According to RPBE//r2SCAN+rVV10, the reaction Si2H5* → SiH(SiH3)* + H* (decomposition of an adsorbed fragment; the group's H moves to a surface Ge atom that is bonded to its site, and its Si atom bonds to a surface Ge atom that is bonded to its site) at neighbouring atoms of two dimers in one row (Ge-Si2H5 and Ge-H) on otherwise unpassivated Ge(001)-(2×1) (slab model with a 2.56 nm² lateral cell) (remark: not checked against measurements) has an energy of reaction to the product, lowest-energy site found of 0.29 eV.